DFT results

crystal, system, theory, remark, result
In–As bond oxidation in In(OH)2(H2O)-AsH2 (InAs cluster model) by aqueous H2O2, "with 1 more explicit water and 1 M etchant, oxidation over multiple steps", LC-ωPBE-D3(BJ)/SMD//B3LYP-D4, "this method missed its lab check; the change with temperature is unreliable; the metal has fewer neighbors than in many solids, so may react far more easily than its film; the metal may hold too few waters; ωB97M-V's barriers on metals are below measured ones", lg(k/s⁻¹) per bond from Eyring theory at 80 °C and c(etchant) = 1 mol/L -8.5
"SiF3–OSi(OH)3 + H2O (aqueous Si–O cleavage, SiO2 cluster model)", "neat H₂O, associative path, 2 added explicit H₂O", LC-ωPBE-D3(BJ)/SMD//B3LYP-D4, this method missed its lab check; the change with temperature is unreliable, log10 of the reaction rate per bond in 1/s from the Eyring equation for pure water at 80 °C 5.6; log10 of the reaction rate per bond in 1/s from the Eyring equation for pure water at 160 °C 5.2